Simulation summary

According to r2SCAN+rVV10, (cyclopentadienyl)trimethoxohafnium adsorbed on a full inhibitor layer of (dimethylamino)trimethylsilane (bound by SiMe3(NMe2) + H* → SiC3H9* + C2H7N; 2.8 per nm²), less one molecule per cell, on OH-terminated amorphous SiO2 (4.1 OH nm⁻²) (1.45 nm² cell) (remark: not checked against measurements; one patch of a glass that a learned potential made; the slab has a lower form) has an E_ads of the molecule (negative = bound) of -0.75 eV.